Within DFT (r2SCAN), a Zn atom (neighbours O at 2.02 and 2.09 Å; H at 1.63 and 1.70 Å; nearest metal Ga at 3.08 Å; 1.54 Å from the defect) at an O vacancy holding two H (charge 0; as two H on metals; the missing O was bonded to 1 Ga and 2 Zn; nearest metals Zn at 1.5 Å, Zn at 2.7 Å, Zn at 2.8 Å, Zn at 3.5 Å and Ga at 3.5 Å) in amorphous InGaZnO4 (remark: not checked against measurements; a learned potential made the glass; the structure isn't a minimum in HSE06; includes a lasting rearrangement of the glass; with the core hole its sign may differ) is found to have an initial-state contribution to the Zn 1s binding energy shift from the average over Zn atoms in the defect-free film of 0.97 eV and a Zn 1s BE shift (initial state only, same atom, defective minus pristine) of 0.86 eV.
A Zn atom (bonded to 4 O; 3.67 Å from the defect) at an O vacancy holding one H (charge +1; as H on metal; the missing O was bonded to 2 Ga and 1 Zn; nearest metals Ga at 1.7 Å, Zn at 2.9 Å, Ga at 3.0 Å, Zn at 3.4 Å and Zn at 3.4 Å) in amorphous Ga-Zn oxide (Ga:Zn = 1:2) was studied in DFT (r2SCAN) (remark: not checked against measurements; a learned potential made the glass; without the cell's charged background, about 0.2 eV higher per unit of positive charge; with the core hole its sign may differ), where its initial-state contribution to the Zn 1s binding energy shift from the average over Zn atoms in the defect-free film equals 0.02 eV and its Zn 1s BE shift (initial state only, same atom, defective minus pristine) equals -0.19 eV.
A Zn atom (bonded to 4 O; 3.60 Å from the defect) at interstitial H (charge -1; as H on metal; nearest metals Zn at 1.6 Å, Zn at 1.6 Å, In at 2.7 Å, Zn at 3.1 Å and Zn at 3.2 Å) in amorphous phase of In-Ga-Zn-O with 1:3:6 cation stoichiometry was studied in DFT (r2SCAN) (remark: not checked against measurements; a learned potential made the glass; usually not the lowest form at this charge; includes a lasting rearrangement of the glass; without the cell's charged background, about 0.2 eV higher per unit of positive charge; with the core hole its sign may differ), where its initial-state contribution to the Zn 1s binding energy shift from the average over Zn atoms in the defect-free film equals -0.43 eV and its Zn 1s BE shift (initial state only, same atom, defective minus pristine) equals -0.57 eV.
Within DFT (r2SCAN), a Zn atom (bonded to 4 O; 3.96 Å from the defect) at an O vacancy (charge 0; the missing O was bonded to 1 In, 1 Ga and 1 Zn; nearest metals Ga at 1.5 Å, Zn at 1.7 Å, In at 2.4 Å, Zn at 3.2 Å and In at 3.7 Å) in amorphous phase of In-Ga-Zn-O with 5:1:6 cation stoichiometry (remark: not checked against measurements; a learned potential made the glass; with the core hole its sign may differ) is found to have an initial-state contribution to the Zn 1s binding energy shift from the average over Zn atoms in the defect-free film of -0.06 eV and a Zn 1s BE shift (initial state only, same atom, defective minus pristine) of -0.21 eV.
Within DFT (r2SCAN), a Zn atom (bonded to 4 O; 2.89 Å from the defect) at an O vacancy (charge 0; the missing O was bonded to 2 In and 2 Zn; nearest metals Zn at 1.7 Å, In at 1.8 Å, In at 2.1 Å, Zn at 2.9 Å and Zn at 3.5 Å) in amorphous InZnO_x (In/Zn = 1/2) (remark: not checked against measurements; a learned potential made the glass; it may ionize in a larger cell; with the core hole its sign may differ) is found to have an initial-state contribution to the Zn 1s binding energy shift from the average over Zn atoms in the defect-free film of 0.06 eV and a Zn 1s BE shift (initial state only, same atom, defective minus pristine) of -0.11 eV.
A Zn atom (bonded to 4 O; 3.63 Å from the defect) at interstitial H (charge -1; as H on metal; nearest metals In at 1.8 Å, In at 1.9 Å, Zn at 2.9 Å, In at 3.0 Å and Zn at 3.4 Å) in amorphous InZnO_x (In/Zn = 2/1) was studied in DFT (r2SCAN) (remark: not checked against measurements; a learned potential made the glass; usually not the lowest form at this charge; without the cell's charged background, about 0.2 eV higher per unit of positive charge; with the core hole its sign may differ), where its initial-state contribution to the Zn 1s binding energy shift from the average over Zn atoms in the defect-free film equals 0.10 eV and its Zn 1s BE shift (initial state only, same atom, defective minus pristine) equals -0.07 eV.
A Zn atom (with a share of the trapped electrons; neighbours O at 2.03, 2.10 and 2.18 Å; nearest metal Ga at 2.50 Å; 4.5 Å from the defect) at interstitial H (charge -1; as a hydroxyl; nearest metals Zn at 2.5 Å, In at 2.7 Å, In at 2.8 Å, Ga at 2.9 Å and Zn at 2.9 Å) in amorphous phase of In-Ga-Zn-O with 2:2:1 cation stoichiometry was studied in DFT (r2SCAN) (remark: not checked against measurements; a learned potential made the glass; it may ionize in a larger cell; metals trap two of the electrons, and in HSE06 such forms are almost never as stable as charge +1; includes a lasting rearrangement of the glass; without the cell's charged background, about 0.2 eV higher per unit of positive charge; with the core hole its sign may differ), where its initial-state contribution to the Zn 1s binding energy shift from the average over Zn atoms in the defect-free film equals 0.43 eV and its Zn 1s BE shift (initial state only, same atom, defective minus pristine) equals 0.57 eV.
A Zn atom (bonded to 4 O; 3.22 Å from the defect) at interstitial H (charge -1; as H on metal; nearest metals Ga at 1.6 Å, Zn at 1.8 Å, Ga at 2.9 Å, Ga at 3.2 Å and Zn at 3.2 Å) in amorphous GaZnO_x (Ga/Zn = 2/1) was studied in DFT (r2SCAN) (remark: not checked against measurements; a learned potential made the glass; usually not the lowest form at this charge; includes a lasting rearrangement of the glass; without the cell's charged background, about 0.2 eV higher per unit of positive charge; with the core hole its sign may differ), where its initial-state contribution to the Zn 1s binding energy shift from the average over Zn atoms in the defect-free film equals -0.33 eV and its Zn 1s BE shift (initial state only, same atom, defective minus pristine) equals 0.07 eV.